compound, symmetry, case, theory, remark, result
theta-Al2O3, C2/m, "F on O's site, charge 0, spin 1/2, on the O site with 3 Al at a mean 1.79 Å, about Cs symmetry, nucleus: F with 3 Al at 1.81 to 1.98 Å, part of the defect, 1.97 Å from the atom with the most spin", hybrid DFT (HSE06), this charge is never the stable one, Voronoi atomic spin population ρ 0.109 electrons; integrated s spin density inside the atomic PAW sphere 0.017 electrons; integrated p spin density inside the atomic PAW sphere 0.043 electrons
SrTiO3, Pm-3m, "cleavage on the (100) plane, cubic perovskite structure, cut between atomic planes 1.95 Å apart, with Sr and O outermost on one side and Ti and O on the other", DFT (r2SCAN), "in r2SCAN the structure is unstable, or nearly so, even before it's strained", unrelaxed E_sep (opening δ = 0.15 Å) 0.119 J/m^2; unrelaxed E_sep (opening δ = 0.3 Å) 0.382 J/m^2; unrelaxed E_sep (opening δ = 0.45 Å) 0.693 J/m^2; unrelaxed E_sep (opening δ = 0.6 Å) 1.003 J/m^2; unrelaxed E_sep (opening δ = 0.8 Å) 1.379 J/m^2; unrelaxed E_sep (opening δ = 1.05 Å) 1.762 J/m^2
amorphous indium zinc oxide with an atomic In:Zn ratio of 1:3, -, "O atom (bonded to 4 Zn; to 5 Zn without the defect; 1.77 Å from the defect) at an O vacancy holding two H (charge +2; as one H on metal and a hydroxyl; the missing O was bonded to 2 In and 2 Zn; nearest metals Zn at 1.8 Å, Zn at 2.3 Å, In at 2.5 Å, In at 2.6 Å and Zn at 2.8 Å)", DFT (r2SCAN), "not checked against measurements; a learned potential made the glass; without the cell's charged background, about 0.2 eV higher per unit of positive charge; with the core hole its sign may differ", "O 1s binding energy shift without final-state effects, relative to the O average in the defect-free film 0.29 eV; ΔE_B(O 1s, initial state) with respect to the same site in the defect-free cell 0.18 eV"
"vdW trilayer of MoSe2 (AbA, bottom), MoSe2 (CaC, middle) and WSe2 (AcA, top)", -, "stacking written from the bottom layer up, anion sites capitalized, lattice mismatch fully accommodated by strain", optB86b-vdW, not checked against measurements, unit cell length a 3.293 Å; interlayer binding energy per interface 25.17 meV Å⁻²; potential step ΔV (upper minus lower vacuum) 92.0 mV; 2D sheet polarization normal to the plane (positive toward the top) 0.815 pC/m
"amorphous WO3, OH coverage 4.1 nm⁻² (native WOx model)", -, "reaction Hf(NMe2)4 → Hf(NMe2)3* + NMe2* (Hf(NMe2)4 = tetrakis(dimethylamido)hafnium), 1.46 nm² of surface per supercell", rev-vdW-DF2//r2SCAN+rVV10, r2SCAN+rVV10 missed its lab check on barriers; a lower path may exist; one patch of a glass that a learned potential made, activation energy E_a referenced to the adsorbed state 0.23 eV; ΔE_TS (vs. separated reactants) -1.41 eV
methylated amorphous SiO2 with 2.8 Si-CH3/nm² and 1.4 OH/nm² (model of SiOCH), -, "reaction Ru(tmm)(CO)3 → Ru(tmm)(CO)2* + CO (Ru(tmm)(CO)3 = tricarbonyl(trimethylenemethane)ruthenium) at a full inhibitor layer of HCOOH (bound by HCOOH + OH* → CHO2* + H2O; 1.4 per nm²), 1.45 nm² of surface per supercell", rev-vdW-DF2//r2SCAN+rVV10, not checked against measurements; an unconfirmed saddle; one patch of a glass that a learned potential made; the slab may have a lower form, "ΔE_TS (vs. separated reactants) 1.33 eV; activation energy E_a referenced to the adsorbed state 1.74 eV; transition-state destabilization by the inhibitor (positive if raised), inhibited minus uninhibited surface at their respective best sites 0.12 eV"
Hf(NEtMe)4 adsorbed on bare α-MoO3(010), -, "molecular adsorption, coverage 0.77 nm⁻²", r2SCAN+rVV10, "the gap nearly closes, so it's sensitive to the cell and method", "surface deformation energy 0.40 eV; distortion energy of the adsorbate, E_dist,ads 1.55 eV; interaction term of the adsorption energy, with adsorbate and surface in their deformed geometries -3.71 eV; adsorption energy contribution from nonlocal vdW correlation -0.86 eV"
gas-phase dissociation SiI(NMe2)⁺ → SiI⁺ + NMe2, -, -, ωB97M-V//ωB97X-D3(BJ), not checked against measurements, ΔE of dissociation at 0 K 2.75 eV
Σ51(117)[1-10] symmetric tilt GB in fcc Cu, -, -, DFT (PBEsol), the same calculation in r2SCAN missed its lab check, GBE (grain boundary energy) 0.835 J/m^2
gas-phase dissociative electron attachment e⁻ + Zr(OMe)3 → Zr(OMe)2 + OCH3⁻, -, -, ωB97M-V//ωB97X-D3(BJ), not checked against measurements; a ground state's spin is unsure; spin-contaminated, thermochemical threshold E_th(0 K) 3.62 eV
polar orthorhombic hafnia, Pca21, "Ti_Hf center, total magnetic moment 1 μB for q = +1 and 0 μB for q = 0", HISS + one-dimensional multiphonon theory with HSE06 coupling, "the same atoms are lower as another defect; near or past the s-wave limit, so it only shows fast capture; such values missed their lab check badly, and real capture can be far faster", hole capture cross section by direct multiphonon emission at 300 K for the defect in charge state 0 1.7e-14 cm²
one F atom replacing one O atom in a-InGaZnO4 cooled at a rate of 270 K ps⁻¹, -, "on the oxygen site formerly bound to gallium at 1.90 Å, zinc at 1.98 and 2.05 Å and indium at 2.19 Å", DFT (r2SCAN), a learned potential made the glass; not checked against measurements; one site in one model; in a larger cell the conduction band may take its electrons; includes a lasting rearrangement of the glass, charge-state transition level (+1/-1) under the CBM -0.86 eV
the gas-phase dissociative electron attachment e⁻ + PH(tBu) → P(tBu) + H⁻, -, -, B2GP-PLYP-D3(BJ)//ωB97X-D3(BJ), not checked against measurements, thermochemical threshold E_th(0 K) 2.64 eV
electron-impact ion-pair formation from gas-phase S(OH) giving S⁺ + OH⁻, -, -, ωB97M-V//ωB97X-D3(BJ), "not checked against measurements; unsure, as CCSD(T) disagrees", thermochemical threshold E_th(0 K) 12.05 eV
gaseous Ph, -, name: phenyl radical, CCSD(T)//ωB97X-D3(BJ), not checked against measurements, vertical ionization potential 9.10 eV; vertical first electron affinity 0.63 eV; anion vertical detachment energy 1.44 eV
Al2O3 on the cation-terminated In0.5Ga0.5As(001) surface, -, O atom (bonded to 3 Al at 1.73 to 1.82 Å; 4.6 Å from the defect's centre; 4.2 Å into the amorphous Al2O3 from the interface) at an O vacancy (charge 0; 3.3 Å into the amorphous Al2O3 from the interface) in a stack, r2SCAN ΔSCF on HSE06 geometries, atoms' shifts narrowly missed their lab check; one small model of the interface; the alloy is an ordered stand-in, O 1s XPS peak shift toward higher binding energy from the average position inside the amorphous Al2O3 before the defect is introduced -0.07 eV
"rearranged surface-fluorinated m-ZrO2(-111) slab bearing F, with HF adsorbed at an areal density of 4.5 nm⁻²", -, "periodic surface cell, 1.33 nm² in area", r2SCAN+rVV10, "a rebuilt layer, which a real surface needn't reach", "mean QTAIM (Bader) atomic charge in the starting surface, surface Zr subsequently bonded to 1 added F 2.70 e; mean net atomic charge (Bader) after modification, surface Zr with 1 added F neighbors 2.79 e; average length of intact back bonds to F and O before modification, for surface Zr that bonds to 1 added F 2.155 Å; mean back-bond length after the modification step for surface zirconium bearing 1 added F (intact bonds to fluorine and oxygen only) 2.176 Å"
theta-copper dialuminide, -, Sc_Al center, DFT (PBEsol), not checked against measurements, "algebraically smallest eigenvalue of P_ij, the elastic dipole tensor (positive if the crystal expands) 0.1 eV; median of the three elastic dipole tensor eigenvalues (positive when the crystal tends to expand) 4.3 eV; elastic dipole tensor, max. principal value (> 0 for expansion) 6.7 eV"
the gas-phase reaction ZnCl(NEt2) → ZnHCl + EtN=CHMe, -, -, ωB97M(2)//PBE0-D3(BJ), not checked against measurements, "enthalpy of activation, ΔH‡, at T = 298 K for one step 178.9 kJ mol⁻¹"
clean Au(111), -, "reaction MoCl5 → MoCl4* + Cl* (dissociative adsorption), slab model with a 1.16 nm² lateral cell", r2SCAN+rVV10, -, "change in activation energy on including ZPE, with the adsorbed state as the initial state 0.00 eV; zero-point energy correction to the transition-state energy relative to the separated reactants -0.01 eV; ZPE correction to the adsorption energy of the unreacted adsorbed state -0.01 eV; zero-point energy correction to the reaction energy from the separated reactants to the product -0.01 eV"
reactant complex of the gas-phase ligand exchange AlH(CH3)2 + AlH3 → AlH2(CH3) + AlH2(CH3), -, singlet spin state, ωB97X-D3(BJ), -, distance between the Al and C atoms whose bond is broken in the reaction 1.95 Å; Al–C Mayer BO (bond cleaved in the reaction) 1.10; distance between the Al and H atoms whose bond is broken in the reaction 1.72 Å; Al–H Mayer BO (bond cleaved in the reaction) 0.50; distance between the Al and H atoms that become bonded in the reaction 1.76 Å; Al-H Mayer bond order (bond formed by the reaction) 0.44
adsorbed Ru(c-C(CHCH3)CHCHCHCHCH)(CH2CHCHCH2) on Ru(0001), -, -, optB88-vdW//rev-vdW-DF2, the same calculation in rev-vdW-DF2 missed its lab check, "formation energy with Ru(s), CH4(g) and H2(g) as reference states 9.26 eV"
bixbyite In2O3, Ia-3, "Sn on In's site, S6-symmetric In site, charge +1, no free-carrier scattering, 1e20 defects/cm³", r2SCAN + T-matrix and Boltzmann transport, this method missed its lab check on dopants that give free carriers; the defect's scattering is probably a little low, κ_lat(200 K) 22.9 W/(m K); κ_lat(400 K) 9.56 W/(m K); κ_lat(600 K) 6.30 W/(m K)
Ti(CH3)(NH3)Cl3* dissociation into Ti(NH3)Cl3* and CH3* on the N/Ti-terminated TiN(100) surface, -, -, optB88-vdW//rev-vdW-DF2, this method puts whole depositions too far uphill, reaction energy with each species adsorbed separately 0.66 eV